Calculations on tetragonal Sc<sub>2</sub>IrGe<sub>2</sub> (P4/mbm, No. 127) with DFT-r2SCAN yield an absorption of a small sphere in water (400 to 700 nm) of 11 μm²/μm³ and an absorption of a small sphere in water (700 to 1350 nm) of 6.1 μm²/μm³.
Calculations on monoclinic NaRe<sub>2</sub>O<sub>2</sub>F<sub>6</sub> (C2/m, No. 12) with DFT-r2SCAN yield an absorption of a small sphere in water (400 to 700 nm) of 39 μm²/μm³ and an absorption of a small sphere in water (700 to 1350 nm) of 1.5 μm²/μm³.
With DFT-r2SCAN, we obtain for tetragonal YB<sub>2</sub>C (P4<sub>2</sub>/mbc, No. 135) an absorption of a small sphere in water (400 to 700 nm) of 22 μm²/μm³ and an absorption of a small sphere in water (700 to 1350 nm) of 10 μm²/μm³.
With DFT-r2SCAN, we obtain for NbIr4Zn3 (P4/mmm) an absorption of a small sphere in water (400 to 700 nm) of 8.0 μm²/μm³ and an absorption of a small sphere in water (700 to 1350 nm) of 4.6 μm²/μm³.